Computed values

Calculations on KCaCl3 in Cmcm, no. 63 with DFT (r2SCAN) yield a density of 2.23 g/cm³, an energy above competing phases of -14 meV/atom and a cohesive energy of 3.92 eV/atom. As measured, KCaCl3 (chlorocalcite, Pnma) has a density of 2.155 g/cm³ (calculated from unit cell, X-ray).
Calculations on Fe3Ga2Ge4 in Cm, no. 8 (NM calculation) with DFT (r2SCAN) yield a density of 8.13 g/cm³, a cohesive energy of 3.75 eV/atom and a states at Fermi level of 0.534 per eV per atom.
Calculations on W7MoS16 in R3m, no. 160 with HSE06+D3 yield a density of 7.85 g/cm³ and an energy above competing phases of 0 meV/atom.
Calculations on Zr8NbSi7O32 in I-4 with PBE0 yield a density of 5.31 g/cm³ and an energy above competing phases of 92 meV/atom.
With DFT (r2SCAN), we obtain for TiRhAs in Pnma, no. 62 a density of 8.36 g/cm³, an energy above competing phases of 53 meV/atom, a cohesive energy of 5.29 eV/atom and a states at Fermi level of 0.14 per eV per atom.
With rev-vdW-DF2, we obtain for Sb2TeSe2 in R3m, no. 160 a density of 6.06 g/cm³ and an energy above competing phases of -2 meV/atom.
Calculations on YScO2(O2) in Cm, no. 8 with DFT (r2SCAN) yield a density of 4.67 g/cm³, an energy above competing phases of 77 meV/atom and a cohesive energy of 6.39 eV/atom.
With r²SCAN+U, we obtain for SrLaMnSbO6 in P2_1, no. 4 a density of 6.24 g/cm³ and an energy above competing phases of -25 meV/atom.